DFT results

TiNi2Al5 in No. 8 by HSE -> E_f -0.39 eV per atom